Simulation summary

We ran optB88-vdW//rev-vdW-DF2 on an adlayer of Cp on Ir(100) (surface cell area 1.86 nm²) (remark: not checked against measurements) and found that its mean formation energy per adsorbate (0.5 per nm², against CH4(g) and H2(g)) is 2.99 eV, its mean formation energy per adsorbate (1.1 per nm², against CH4(g) and H2(g)) is 3.03 eV, its mean formation energy per adsorbate (1.6 per nm², against CH4(g) and H2(g)) is 3.08 eV, its mean formation energy per adsorbate (2.1 per nm², against CH4(g) and H2(g)) is 3.12 eV, its mean formation energy per adsorbate (2.7 per nm², against CH4(g) and H2(g)) is 3.18 eV and its mean formation energy per adsorbate (3.2 per nm², against CH4(g) and H2(g)) is 3.68 eV.